DFT results

amorphous Ge21Se28Te51 / r²SCAN with HSE06's shift (remark: a learned potential made the glass) / refractive index at a wavelength of 1550 nm 3.512